Calculated properties

When FeCo2 [C2/m, #12] is calculated with GGA-PBEsol, the unit cell dimension a is 8.369 Å, the unit-cell edge length b is 3.918 Å, the c-axis lattice parameter is 4.834 Å, the theoretical density is 8.891 g/cm³, the avg. NN distance rNN is 2.382 Å and the lattice angle β of the conventional cell is 125.0 degrees.

We ran r²SCAN on a neutral Te interstitial in Zn5Se3Te2 [R3m] (40-atom cell, from the pure elements) and found that its formation energy E_f is 3.00 eV.

We ran r²SCAN on Cs2GeF2Cl4(100) surface [I4/mmm, #139] (d_slab = 14.0 Å) and found that its surface energy is 0.12 J/m^2.

We ran r²SCAN on neutral antisite silver on the copper sublattice in Ag2CuAl2 [R3m, #160] (35-atom supercell, referenced to the pure elements) and found that its formation energy E_f is 0.06 eV.

When Rh2AgSn2 [P4/mbm] is calculated with MACE-MPA-0 (machine-learned potential) (remark: without LO-TO splitting), the highest Γ-point phonon frequency is 211 cm-1.

We ran r²SCAN on a neutral vacancy on the molybdenum sublattice in V2MoFe [P4/mmm, #123] (simulation box of 32 atoms) and found that its average outward breathing displacement of the defect's nearest neighbours is -0.070 Å and its largest host-atom relaxation distance is 0.072 Å.

When a substitutional nitrogen impurity at the oxygen site in La4O [R-3m, #166] (1/7 substitution) is calculated with GGA-PBEsol, the unit cell dimension a is 7.211 Å, the c-axis lattice parameter is 8.855 Å, the mean distance between the dopant and its 6 nearest neighbours is 2.526 Å and the volume change per atom is 0.390 %.

We ran MACE-MPA-0 (machine-learned potential) on a neutral vacancy on the molybdenum sublattice in Zr2MoN3 [C2/m, #12] (36-atom supercell, referenced to the pure elements) and found that its formation energy E_f is 0.25 eV.

We ran r2SCAN+D3(BJ)-ATM on a substitutional tin impurity at the aluminum site (4-fold site) in Ba5InAl5 [P-6m2, #187] (1/15 substitution) and found that its ΔE_sub is -0.65 eV.

When TaSnPtS6 [Cm, #8] is calculated with SOGGA, the DOS within ~0.2 eV of EF is 0.410 states/eV per atom.

We ran DFT-LDA on Fe2Al(110) surface [I4/mmm, #139] (d_slab = 10.1 Å) and found that its DOS within ~0.2 eV of EF is 0.890 states/eV per atom, its electron spin polarization in an energy window around EF is -32.10 % and its maximum atom-resolved spin moment is 2.157 μ_B.

When a neutral vacancy on the ruthenium sublattice in RuRhAl2 [Fm-3m, #225] (simulation box of 32 atoms) is calculated with r²SCAN, the average outward breathing displacement of the defect's nearest neighbours is -0.008 Å and the largest host-atom relaxation distance is 0.010 Å.

When the (11-20) surface of CaCu3 [R-3m] (8.2 Å film) is calculated with GGA-PBEsol, the workfunction is 3.90 eV.

We ran HISS on TlTaF6 [Fm-3m, #225] and found that its calculated VBM–CBM gap is 7.11 eV.

When a substitutional radium impurity at the potassium site (site 3 of 3) in dipotassium sulfite [P-3m1, #164] (1/12 substitution) is calculated with HISS, the total magnetization of the cell is 1 μ_B and the maximum atom-resolved spin moment is 0.089 μ_B.

We ran PET-MAD-S 1.6 (machine-learned potential) on a neutral Pd vacancy (site 1 of 4) in Ta2Pd9Au [P4/mmm] (24-atom cell, from the pure elements) and found that its formation energy E_f is 1.35 eV.

We ran GGA-PBEsol on Ti3CrRu4 [P4/mmm, #123] and found that its net magnetic moment μ is 0.23 μ_B/atom.

When W4Mo [I4/m] is calculated with rev-vdW-DF2, the DOS within ~0.4 eV of EF is 0.528 states/eV per atom.

When a substitutional lead impurity at the titanium site in ScHf2Zr4Ti [P4/mmm, #123] (1/4 substitution) is calculated with r²SCAN, the DOS within ~0.4 eV of EF is 1.343 states/eV per atom.

We ran vdW-DF3-opt1 on the (111) surface of SrTl3 [Pm-3m] (14.1 Å film) (remark: doubtful: it includes the strain energy of another functional's geometry) and found that its surface energy is 0.54 J/m^2.

We ran AK13 on a substitutional sulfur impurity at the boron site (6-fold site) in magnesium tetraboride [Pnma, #62] (1/32 substitution) and found that its calculated largest Eg near the Fermi energy is 0.294 eV and its calculated electronic gap between occupied and empty levels is 0.000 eV.

We ran HISS+SOC on a thin film exposing the (010) face of KLi2Sb (thickness: approx. 14 Å, indexing: ordered cell, substitution: Na for outermost Li) and found that its calculated VBM–CBM gap is 1.01 eV.

We ran PBEsol+U on uranium nitride chloride [P4/nmm, #129] (remark: doubtful) and found that its DOS within ~0.4 eV of EF is 0.037 states/eV per atom and its electron spin polarization in an energy window around EF is 97.32 %.

When SrPdZn [Pnma] is calculated with optB88-vdW, the calculated VBM–CBM gap is 0.00 eV.

When the (100) surface of PdZn3 [I4/mmm] (5.5 Å film) is calculated with PET-OMat-S (machine-learned potential), the surface energy is 1.12 J/m^2.

When Sc2PdAu(110) surface [P4/mmm, #123] (d_slab = 7.0 Å) is calculated with MACE-MPA-0 (machine-learned potential), the surface energy is 1.01 J/m^2.

We ran BLYP on β-iron monoboride(001) surface [Pnma, #62] (d_slab = 7.9 Å) and found that its net magnetic moment μ is 0.81 μ_B/atom.

When a substitutional zinc impurity at the indium site (8-fold site) in La3YIn4 [P4/mmm, #123] (1/16 substitution) is calculated with r²SCAN, the unit cell dimension a is 3.881 Å, the c-axis lattice parameter is 15.70 Å, the mean distance between the dopant and its 8 nearest neighbours is 3.345 Å and the volume change per atom is -0.873 %.

When C substituting for N in Zr6N [C2/m] (1 in 4) is calculated with MACE-MPA-0 (machine-learned potential), the ΔE_sub is 2.17 eV.

When scheelite gadolinium orthovanadate(001) surface (d_slab = 11.3 Å) is calculated with r²SCAN, the E_vac − E_CBM is 4.32 eV.

We ran MS1 on chalcopyrite ZnSiSb2(110) surface (d_slab = 12.8 Å) and found that its ionization energy is 4.79 eV.

We ran MS1 on a neutral Ti-on-Ga antisite in Ti3GaC [Cmmm] (30-atom cell) and found that its DOS within ~0.4 eV of EF is 0.665 states/eV per atom.